DFT results

| crystal | system | functional | remark | result |
|---|---|---|---|---|
| bare Si(001) slab with the (2×1) reconstruction | band of the Si-C stretch of CH3 bonded to Si (mixed with the wag of SiH2 bonded to C and Ge; one mode per cell) at the reacting site after the step SiH3CH3(g) → SiH2CH3* + H* (at the two atoms of one dimer (bare Si and bare Ge)), 2.4 nm² supercell | r²SCAN+rVV10 | not checked against measurements; this method's intensities are noisy on Si and Ge, and weak ones by twofold or more; the product may have lower forms | out-of-plane IR intensity per cell 13 km/mol |
| bare α-quartz SiO2(0001), closed by siloxane bridges | band of the Si-O stretch of O bonded to Hf and Si (mixed with the motion of the slab's own bonds; one mode per cell) at the reacting site after the step HfCl4 → HfCl3* + Cl*, 1.4 nm² cell | DFT-PBEsol | not checked against measurements; the product may have lower forms; rough, from few k-points | integrated IR absorption intensity per cell, summed over both in-plane polarisations 180 km/mol |